Computed values

near-interface B_Si in SiO2/4H-SiC (polar faces), 1.5 Å into the amorphous SiO2 from interface 2, the C face, (000-1), of 4H-SiC against SiO2, at a site bonded to 1 C + 3 O / HISS (remark: one site in one model; shallow levels aren't counted) / stable charge state q at E_F = E_V (4H-SiC) 1 e / stable charge state at the CBM of 4H-SiC -1 e